Compound	Space group	Theory	Hole mass (harmonic mean over directions) [m_e]
LiAuCl2	R-3m, #166	r2SCAN+D3(BJ)	0.891